Calculated properties

Task: estimate the r2SCAN result for trigonal Hf3TiC2S2 (P-3m1, No. 164).
Answer: ΔHf -1.5 eV atom⁻¹

Q: What does rev-vdW-DF2 give for Al2SnGeSb2Te8 (Pm)?
A: The ΔHf is -0.2 eV atom⁻¹.

Task: estimate the r2SCAN result for cubic YCdAl4 (F-43m, No. 216).
Answer: ΔHf -0.2 eV atom⁻¹

Task: estimate the GAM result for tetragonal YMnNiGe2 (I-4m2, No. 119) (remark: doubtful).
Answer: ΔHf -0.4 eV atom⁻¹

Q: What does r2SCAN give for monoclinic Sr2YScAu4Zn4 (C2/m, No. 12)?
A: The ΔHf is -0.7 eV atom⁻¹.

Q: What does PBEsol give for Pt2NiTi3 (R3m)?
A: The ΔHf is -0.4 eV atom⁻¹.

Q: What does r2SCAN give for tetragonal HfMgTi2P2 (I4mm, No. 107)?
A: The ΔHf is -0.9 eV atom⁻¹.

Q: What does PBEsol give for hexagonal Na4SrCS (P-6m2, No. 187)?
A: The ΔHf is 0.1 eV atom⁻¹.

Q: What does SevenNet-l3i5 (machine-learned potential) give for rhombohedral Cd3Al2S5Se (R3, No. 146)?
A: The ΔHf is -0.8 eV atom⁻¹.

As measured, TaS2 (phase not stated) has a formation enthalpy of -354 kJ/mol (298.15 K).
Q: What does r2SCAN give for cubic TaS2 (Pa-3, No. 205) (remark: doubtful: it includes the strain energy of another functional's geometry)?
A: The ΔHf is -0.8 eV atom⁻¹.

Task: estimate the optB88-vdW result for tetragonal SrBaSb (I4/mmm, No. 139) (remark: doubtful: it includes the strain energy of another functional's geometry).
Answer: ΔHf -0.9 eV atom⁻¹

Task: estimate the rev-vdW-DF2 result for trigonal Ce2GeCl2 (P-3m1, No. 164).
Answer: ΔHf -1.6 eV atom⁻¹

Q: What does LDA give for monoclinic C8H4N2 (P2_1/c, No. 14) (remark: doubtful: it includes the strain energy of another functional's geometry)?
A: The ΔHf is 0.2 eV atom⁻¹.

Q: What does r2SCAN give for monoclinic Pb2Zn2Se3Te (C2, No. 5)?
A: The ΔHf is -0.5 eV atom⁻¹.

Task: estimate the r2SCAN+D3(BJ)-ATM result for tetragonal SrGaAlS4 (P4/nbm, No. 125).
Answer: ΔHf -1.6 eV atom⁻¹

Q: What does PBEsol give for tetragonal Rh4NiPdZn6 (I4/mmm, No. 139)?
A: The ΔHf is -0.4 eV atom⁻¹.

Task: estimate the optB88-vdW result for Ba6MgZn2In3 (Immm) (remark: doubtful: it includes the strain energy of another functional's geometry).
Answer: ΔHf -0.4 eV atom⁻¹

Task: estimate the PBEsol result for orthorhombic Ba2ZnAsBi (Cmc2_1, No. 36).
Answer: ΔHf -0.8 eV atom⁻¹

Task: estimate the r2SCAN+SOC result for tetragonal VRh8 (I4/mmm, No. 139).
Answer: ΔHf -0.2 eV atom⁻¹

Task: estimate the PBEsol result for B2 TiPt.
Answer: ΔHf -0.8 eV atom⁻¹

Task: estimate the rMS-RPBEl result for triclinic Pt2S3Te (P-1, No. 2) (remark: doubtful: it includes the strain energy of another functional's geometry).
Answer: ΔHf -0.3 eV atom⁻¹

Q: What does RPA@r2SCAN give for Ru2CuAl3 (P4/mmm)?
A: The ΔHf is -0.6 eV atom⁻¹.

Task: estimate the MACE-MPA-0 (machine-learned potential) result for monoclinic CoRuNi16 (C2/m, No. 12).
Answer: ΔHf 0.0 eV atom⁻¹

Q: What does HSE06 give for orthorhombic BaSnS3 (Cmcm, No. 63)?
A: The ΔHf is -1.2 eV atom⁻¹.